First-principles data

| Formula | Symmetry | Functional | Density of states within about 0.2 eV of the Fermi energy [states/eV per atom] |
|---|---|---|---|
| Al2Ag3La | P6/mmm | r2SCAN+SOC | 0.486 |
| Ca3GaO | Pm-3m | r2SCAN+rVV10 | 0.660 |